With PBEsol on HSE06 geometries, we obtain for a nearest-neighbor V_P–V_In pair in indium phosphide (charge -1, spin 1/2, about C3v symmetry, nucleus: P with 4 In at 2.56 Å, 6.33 Å from the atom with the most spin, mean of 3 alike) (remark: this charge is never the stable one) an integrated spin magnetization in the atom's Voronoi volume of 0.008 electrons.